HfPbBr6 [C2/m, monoclinic] by r2SCAN+rVV10 -> calculated lowest direct bandgap 3.17 eV, calculated band gap including spin-orbit coupling 2.70 eV
double perovskite YLiRb2Br6 by hybrid DFT (HSE06) -> calculated lowest direct bandgap 5.28 eV, calculated band gap including spin-orbit coupling 5.16 eV, calculated lowest direct bandgap including spin-orbit interaction 5.16 eV
PbHgCs2 [Cmcm, orthorhombic] by hybrid DFT (HSE06) -> calculated lowest direct bandgap 0.71 eV, calculated band gap including spin-orbit coupling 0.77 eV, calculated lowest direct bandgap including spin-orbit interaction 0.82 eV
RbZnSb [P-6m2] by hybrid DFT (HSE06) -> calculated lowest direct bandgap 1.30 eV, calculated band gap including spin-orbit coupling 0.97 eV, calculated lowest direct bandgap including spin-orbit interaction 1.09 eV